DFT results

| compound | symmetry | functional | remark | result |
|---|---|---|---|---|
| C₆H₇IO₃ | P1, no. 1 | LDA | doubtful: it includes the strain energy of another functional's geometry | ΔHf -0.32 eV per atom |
| PtPdCo₆Si₄ | Pm, no. 6 | r²SCAN | - | mean distance between the Co site and its first-shell neighbors 2.557 Å |